According to HSE06, double perovskite AgCl6Cs2Tl has a calculated band gap of 0.66 eV. Experimentally, AgCl6Cs2Tl (Fm-3m) has a band gap of 1.96 eV (double perovskite, direct, parity-forbidden transition).